Within LC-ωPBE-D3(BJ)/SMD//B3LYP-D4, Ge-O bond breaking by HCl(aq) in SiGe modeled as a GeH(SiH3)2-OH cluster (3 additional explicit water molecules, 1 M preassociated etchant, associative pathway) (remark: this method missed its lab check; the change with temperature is unreliable) is found to have a log10 of the Eyring rate per bond in s⁻¹ (80 °C, 1 mol/L of preassociated etchant) of 9.2.

Within harmonic transition-state theory on optB88-vdW//rev-vdW-DF2, the reaction CH3OH* → CH2OH* + H* on Ru(10-15) precovered with 1.8 (EtCp) per nm² (1.69 nm² cell) (remark: the same calculation in rev-vdW-DF2 missed its lab check on clean surfaces' barriers; any barrier to entering the layer is left out) is found to have a log10 of the reaction probability per collision from the gas (300 °C, if the layer doesn't block it) of -1.5.

A surface Si atom (bonded to O and Ge, and to 2 F of the adsorbate; 0.4 Å below the adsorbate-free surface's top heavy atom) beside reacted F2 (split into 2 × F (on Si)) on dimer-reconstructed Si0.5Ge0.5(100) bearing OH on Si and H on Ge in all dimers, in an alternating left-right pattern along the row (areal coverage of 0.82 per square nanometer) was studied in r2SCAN+rVV10 (remark: one random arrangement of the alloy; other products may be lower), where its bond length Si-O equals 1.60 Å, its bond length Si-Ge equals 2.37 Å, its shortest bond length Si-F (to the adsorbate) equals 1.59 Å and its longest bond length Si-F (to the adsorbate) equals 1.61 Å.

the dissociation of adsorbed MoO2F2 into adsorbed MoOF2 and O on CO-precovered Mo(110) (10.7 CO per nm²) (surface cell area 1.12 nm²) was studied in r2SCAN+rVV10//rev-vdW-DF2 (remark: the same calculation in rev-vdW-DF2 missed its lab check on clean surfaces' barriers; the layer rearranges into a higher form than its reference, and a lower one may exist), where its activation barrier from the adsorbed reactant equals 1.29 eV.

The F_i-Al_Zr associate in baddeleyite (zirconium dioxide) (charge -1, spin 1/2, about C1 symmetry, nucleus: Zr with 7 O at 2.09 to 2.29 Å and 1 F at 2.15 Å, 2.21 Å from the atom with the most spin) was studied in PBEsol on HSE06 geometries (remark: this charge is never the stable one; the isotropic part is numerically unsure by about 3 MHz; the isotropic part lacks core polarization), where its isotropic ⁹¹Zr hyperfine coupling a equals 9.39 MHz.

Within LAK ΔSCF on r2SCAN geometries, an O atom (neighbours Ga at 1.91 Å (which has 3 O), Zn at 1.94 Å (4 O), Zn at 2.00 Å (4 O), Zn at 2.00 Å (3 O); 2.5 Å from the defect) at an O vacancy holding one H (charge +1; as H on metal; the missing O was bonded to 1 Ga and 3 Zn; nearest metals Ga at 1.7 Å, Zn at 2.2 Å, Zn at 2.3 Å, Zn at 2.6 Å and Zn at 3.4 Å) in amorphous oxide of Ga and Zn in the atomic ratio 1:2 (remark: not checked against measurements; a learned potential made the glass; without the cell's charged background, about 0.2 eV higher per unit of positive charge) is found to have a core-level O 1s binding-energy shift (relative to its element's mean in the defect-free film) of 0.23 eV.

Within DFT-r2SCAN, an O atom (bonded to 1 In and 2 Ga; 3.89 Å from the defect) at an O vacancy (charge 0; the missing O was bonded to 1 In and 2 Ga; nearest metals Ga at 1.5 Å, In at 1.8 Å, Ga at 2.3 Å, Ga at 3.2 Å and Ga at 3.4 Å) in amorphous oxide of In and Ga in the atomic ratio 1:5 (remark: such values missed their lab check; a learned potential made the glass; the sign means little, as η is near 1) is found to have a quadrupole coupling C_Q of ¹⁷O of -5.00 MHz and a field-gradient asymmetry η of 0.94.

A surface Ga atom (bonded to 3 O, and to N of the adsorbate; level with the adsorbate-free surface's top heavy atom; Ga-O 1.82 to 1.95 Å, Ga-adsorbate N 2.01 Å) beside reacted SiMe2(NMe2)2 (split into C4H12NSi (on Ga and O) and C2H6N (on Ga)) on pristine (010) facet of β-phase Ga2O3 (areal coverage of 0.73 per square nanometer) was studied in r2SCAN ΔSCF on r2SCAN+rVV10 geometries (remark: its lab check passed, but had no case like this; the surface is metastable, as it has a lower form; its calibration, in a metal, may not carry over; other products may be lower), where its core-level Ga 2p3/2 binding energy (from the vacuum level of the adsorbate-free surface, calibrated to one measured line) equals 1123.77 eV.

Within DFT-HSE06, the N_B-Al_B associate in h-boron nitride (at the measured lattice, charge -1, spin 1/2, about C1 symmetry, nucleus: N with 2 B at 1.41 to 1.42 Å and 1 Al at 1.80 Å, 3.6 Å from the atom with the most spin) (remark: this charge is never the stable one; a lower, rearranged state exists) is found to have an isotropic ¹⁴N hyperfine coupling a of 3.74 MHz, an axial ¹⁴N hyperfine coupling b (A∥ = a + 2b) of 0.52 MHz, a quadrupole coupling eQVzz/h of ¹⁴N of -1.76 MHz, a field-gradient asymmetry η of 0.13, a net spin on the atom (in its Voronoi cell) of 0.009 electrons and a net s spin on the atom (in its PAW sphere) of 0.001 electrons.

Within DD-PBE0 on r2SCAN+rVV10 geometries, perovskite-type SrHfO3 in which germanium replaces 1 of the hafnium atoms in 8 formula units (fully optimized at 0 GPa, R-3 space group) (remark: not checked against measurements; functionals give different space groups) is found to have a calculated band gap of 6.3 eV.

HfO2:Gd,F (P21/c monoclinic) with 12.5% cation-site Gd and 6.25% anion-site F (zero external stress, random alloy modelled by one Hf28Gd4O60F4 SQS) was studied in DFT-PBEsol (remark: not checked against measurements), where its energy relative to the polar Pca21 phase equals -47.0 meV per formula unit.

Within DFT-PBEsol, indium interfacial diffusion at the coincidence-lattice interface of Cu(111) against N-terminated WC-type TaN(0001) (4:3 supercell match, relative rotation 30°, with the strain (-0.6% and -0.6%) applied to TaN) (remark: the same calculation in r2SCAN missed its lab check; an idealized interface) is found to have a migration barrier of the pair of substitutional In and a vacancy on Cu sites (along [-101]) of 0.82 eV and a migration barrier of the pair of substitutional In and a vacancy on Cu sites (along [1-21]) of 0.82 eV.